Computed values

Ti$_{2}$Nb$_{4}$O$_{2}$N$_{5}$(0001) surface (space group P$\bar{3}$m1, no. 164); r²SCAN; surface formation energy 0.06 J/m2